{"formula": "amorphous indium gallium oxide with an atomic In:Ga ratio of 1:2", "case": "In atom (bonded to 6 O; 3.88 Å from the defect) at an O vacancy (charge 0; the missing O was bonded to 1 In and 2 Ga; nearest metals Ga at 1.6 Å, In at 1.7 Å, Ga at 1.9 Å, Ga at 3.0 Å and Ga at 3.4 Å)", "xc": "DFT (r2SCAN)", "remark": "such values missed their lab check, which had only other elements; a learned potential made the glass", "¹¹⁵In C_Q [MHz]": -254, "asymmetry parameter of the nuclear quadrupole interaction": 0.59}
{"formula": "Ir", "sg": "Fm-3m", "case": "cleavage through a sheet of Mg on Ir sites in the (111) plane, 3.91 Mg per nm² or 1 per 4 primitive cells of the plane, neutral cell, cut between atomic planes 2.22 Å apart", "xc": "r2SCAN+rVV10 on r2SCAN geometries", "remark": "not checked against measurements", "relaxed work of separation W_sep (both surfaces combined) [J m-2]": 5.64}
{"formula": "a free-standing (100) film of 6 cation layers cut from non-polar orthorhombic (Pbcn) ZrO2", "case": "indexed on a 5.0 × 5.6 × 5.2 Å cell, with 1 × (O replaced by 2 F) on each face per 29 Å² cell", "xc": "LDA on r2SCAN+rVV10 geometries", "remark": "not checked against measurements; the Pbcn crystal isn't quite a minimum", "surface energy γ (mean of both faces, relative to the crystal and free HF and H2O at 0 K) [J m-2]": 0.44, "relative energy ΔE with the bulk m-phase (P21/c) and isolated HF and H2O at 0 K as reference states [meV per cation]": 332.3, "abs. face-to-face vacuum-level offset [eV]": 0.01}
{"formula": "amorphous Ga2O3", "case": "O atom (neighbours Ga at 1.86 Å (which has 5 O), Ga at 1.86 Å (4 O), Ga at 1.89 Å (5 O)), defect-free, quenched sample 8, 1 eV broadening, energy scale calibrated to ZnO's measured peak", "xc": "LAK with a full core hole on r2SCAN geometries", "remark": "not checked against measurements; a learned potential made the glass", "O K-edge XAS peak cross-section (1st of 3 peaks) [Mb]": 1.18, "O K-edge XAS peak cross-section (peak 2 of 3) [Mb]": 0.98, "σ_peak (O K-edge XAS, peak 3 of 3) [Mb]": 0.80}
{"formula": "the third transition state in the aqueous cleavage of the Si-N bond of SiF3-NHSiH3 (a cluster model of silicon nitride) by HF2⁻", "case": "1 further explicit water, etchant at 1 mol/L, associative path; at this point: Si-N breaks", "xc": "B3LYP-D4/C-PCM", "Si(central)–N(leaving) bond length [Å]": 3.301, "magnitude of the imaginary vibrational frequency [cm⁻¹]": 68}
{"formula": "purple plague", "sg": "No. 225", "case": "vanadium diffusion via vacancies, Al-site species + V_Al pair, chemical-potential range cut off by elemental precipitation or spontaneous vacancies, stability against other compounds not imposed", "xc": "optB86b-vdW on r2SCAN geometries", "remark": "the same calculation in r2SCAN missed its lab check; diffusion in real samples may be far faster", "Au-rich activation energy for diffusion via equilibrium vacancies [eV]": 1.94, "Al-rich activation energy for diffusion via equilibrium vacancies [eV]": 2.60}
{"formula": "N vacancy near the interface of pseudomorphic Al0.5Ga0.5N on GaN(0001)", "case": "6.0 Å into Al0.5Ga0.5N from interface 1, Ga-face GaN (0001) / Al0.5Ga0.5N, mixed 2 Al, 2 Ga coordination", "xc": "hybrid DFT (HSE06)", "remark": "one site in one model; this method missed its lab check; includes rebonding", "configuration coordinate displacement ΔQ for the +3/+1 transition [amu^½ Å]": 6.9}
{"formula": "anatase TiO2:Al (2 Al replacing Ti, 1 O vacancy, 32-formula-unit cell)", "case": "lowest-energy configuration found, relaxed to zero stress, space group C2/m, parent anatase axes with a ≤ b, single domain at 0 K and constant strain", "xc": "r2SCAN+rVV10 with PBEsol's Born charges and ε∞", "remark": "this method missed its lab check", "εr along b between E = −1 and +1 MV/cm": 52.2, "b-axis polarization induced by an electric field of 1 MV/cm [μC/cm²]": 4.53, "energy storage density at 1 MV/cm along b [J/cm³]": 2.26}
{"formula": "silicon", "case": "In–Pt complex (In_Si–Pt_Si), overall spin moment 0 μB when the defect charge is +1, 1 μB when it is 0", "xc": "hybrid DFT (HSE06)", "remark": "the carrier changes its orbital on the way; from an extrapolated curve; such barriers missed their lab check, and real ones can be far lower", "classical activation energy for electron capture at charge +1, from the CC diagram [eV]": 0.69}
{"formula": "aqueous cleavage of the Si-B bond of SiH2(OH)-BH3⁻ (a cluster model of boron-doped silicon) by water (helped by NH3)", "case": "3 extra explicit H2O, [etchant] = 1 M, direct route, no adduct", "xc": "ωB97M-V/C-PCM//B3LYP-D4", "remark": "this method missed its lab check; the change with temperature is unreliable", "per-bond log10 TST rate (rate in s⁻¹) for 1 M etchant at T = 80 °C": -10.4}
{"formula": "Ti diffusion along the Σ3 (111)[1-10] symmetric tilt grain boundary in fcc Al", "xc": "DFT (r2SCAN)", "remark": "this method missed its lab check", "Arrhenius activation energy for diffusion along [1-10], including any point-defect formation term [eV]": 2.27, "Arrhenius activation energy for diffusion along [11-2], including any point-defect formation term [eV]": 2.27, "change in diffusion activation energy from bulk to boundary (direction of lowest activation energy) [eV]": -0.05, "difference between grain-boundary and bulk activation energies plus segregation energy (lowest-barrier direction) [eV]": -0.06}
{"formula": "Sc substitutional at the S site of freestanding single-layer 2H-MoS2", "xc": "hybrid DFT (HSE06)", "remark": "the spin is unsure; such sites, shapes and spins missed their lab check", "net spin magnetic moment (q = +1) [Bohr magnetons]": 2}
{"formula": "Ge–H bond of the SiGe model cluster Ge(SiH3)3–H oxidized by aqueous H2O2 in the presence of HCl", "case": "3 extra explicit H2O, preassociated etchant at 1 mol/L, concerted oxidation", "xc": "LC-ωPBE-D3(BJ)/SMD//B3LYP-D4", "remark": "this method missed its lab check; ωB97M-V's barriers for Ge and SiGe are far above those from measured etch rates", "overall free-energy barrier ΔG‡ (25 °C, largest climb from the reactants or any earlier minimum) [kJ/mol]": 144.7, "log10 of the reaction rate per bond in 1/s from the Eyring equation at 25 °C with the preassociated etchant complex at 1 M": -12.6}
{"formula": "gas-phase protolysis Rh(EtCp)(chd) + HCl → Rh(chd)Cl + EtCpH", "case": "EtCpH: 1-ethylcyclopentadiene, chd: 1,3-cyclohexadiene", "xc": "PW6B95-D3(BJ)//ωB97X-D3(BJ)", "remark": "the same calculation in ωB97M-V missed its lab check on activation energies; the saddle lies below the separated products", "298 K activation enthalpy for the singlet channel measured from the separated-reactant asymptote [kJ/mol]": 79.3}
{"formula": "monoclinic HfO2 (-111) surface after fluorination (18.3 × 10¹⁴ F atoms/cm²)", "case": "N atom (bonded to 2 N, and to Hf of the surface) of intact adsorbed benzotriazole, adsorbate coverage of 0.76 per nm²", "xc": "HSE06 ΔSCF on r2SCAN+rVV10 geometries", "remark": "its lab check passed, but had no case like this; the surface is metastable, as it has a lower form; a bond of the surface opens", "N 1s core ionization energy (relative to the vacuum level of the surface with no adsorbate, calibrated using one experimental peak) [eV]": 408.15}
{"formula": "3C-silicon carbide", "case": "N in an interstitial position, overall spin moment 0 μB when the defect charge is +1, 1 μB when it is 0", "xc": "DFT (r2SCAN)", "remark": "the spin is unsure; a lower electronic state was found; such barriers missed their lab check, and real ones can be far lower", "classical activation energy for electron capture at charge +1, from the CC diagram [eV]": 0.18, "Marcus activation energy for electron capture by the defect in charge state +1 [eV]": 0.23, "height of the crossing point above the initial-state minimum in the configuration coordinate diagram, hole capture at q = 0 [eV]": 0.11, "Marcus hole-capture barrier, q = 0 [eV]": 0.06}
{"formula": "amorphous HfO2 between W(110) electrodes with 6.2 more O per nm²", "case": "W atom (bonded to 3 O at 2.06 to 2.26 Å and 5 W at 2.69 to 3.20 Å; bonded to the added O; in the electrode's outer plane) at interstitial O (1.4 Å outside the electrode's outer plane) in a stack", "xc": "LAK ΔSCF on r2SCAN geometries", "remark": "atoms' shifts narrowly missed their lab check; one small model of the interface; the stack has a lower, rebuilt form", "W 4f core-level shift (CLS) referenced to the same atom in the defect-free cell [eV]": 0.37}
{"formula": "interstitial Ir in amorphous AlN", "case": "charge state +3, ground-state site in each structural model, averaged over models", "xc": "DFT (r2SCAN)", "remark": "a learned potential made the glass; charge or spin leaves the guest in some cells", "QTAIM charge of Ir [e]": 0.38, "net spin moment [Bohr magnetons]": 0.7}
{"formula": "gallium arsenide", "case": "Ga–S complex (Ga_As–S_As), ground-state configuration in each charge state", "xc": "DFT (r2SCAN)", "relaxation volume of the defect with charge 0 [Å³]": 1.3, "(dE_f/dε_∥)_min over orientations, (001) biaxial strain, tension positive, q = 0 [meV/%]": -21, "biaxial strain coefficient of the defect formation energy ((001) plane, tensile positive), highest value over all orientations, charge state 0 [meV/%]": 5, "lowest slope of formation energy vs. tensile strain among defect orientations, uniaxial stress along [110], charge 0 [meV/%]": -28, "strain derivative of the defect formation energy for uniaxial stress along [110] (tensile strain positive), charge state 0, maximum over defect orientations [meV/%]": 22}
{"formula": "the aqueous cleavage of the Al-N bond of AlCl2(H2O)-NH2 (a cluster model of AlN) by H3PO4", "case": "3 further explicit waters, etchant at 1 mol/L, a path on which the metal first binds the new group", "xc": "ωB97M-V/SMD//B3LYP-D4", "remark": "this method missed its lab check; includes the metal's uptake of water; the metal may hold too few waters", "ΔE_elec of the product complex vs. separated reactants [kJ/mol]": -107.3}
{"formula": "Aurivillius-phase strontium bismuth tantalate", "sg": "No. 36", "case": "Co in an interstitial position", "xc": "r2SCAN with HSE06 band edges", "remark": "a lower state may be missing; less sure for a partly filled d or f shell; a charge may not be stable; the host's gap is unsure", "transition level ε(−1/+1) measured from the VBM [eV]": 3.74, "transition level ε(−1/+1) measured down from the CBM [eV]": 0.02}
{"formula": "S substituting for Mo at the coincidence interface of tetragonal MoSi2(110) with TiN(001)", "case": "one solute atom per 1.06 nm², matched at 6:12 surface cells, rotated by 1.7°, TiN strained by 2.7% and -3.8%", "xc": "RPBE", "remark": "the same calculation in r2SCAN missed its lab check; an idealized interface, with no sites tried inside the TiN", "Δ(2γ_int) per solute atom in the Rice-Wang model, solute on the TiN fracture surface (negative = embrittling) [eV]": -1.04}
{"formula": "amorphous In-Ga-Zn-O (In:Ga:Zn = 2:3:1)", "case": "O atom (bonded to 2 Ga at 1.80 to 1.86 Å), sample 4, generated by quenching, no defect introduced", "xc": "r2SCAN with semicore states", "remark": "such values missed their lab check; a learned potential made the glass", "¹⁷O quadrupole coupling constant (C_Q) [MHz]": -5.18}
{"formula": "amorphous gallium zinc oxide with an atomic Ga:Zn ratio of 1:1", "case": "O atom (bonded to 2 Ga and 2 Zn at 1.85 to 2.21 Å), sample 7, generated by quenching, no defect introduced", "xc": "LAK on r2SCAN geometries", "remark": "such values missed their lab check; a learned potential made the glass", "¹⁷O quadrupole coupling constant (C_Q) [MHz]": 3.51}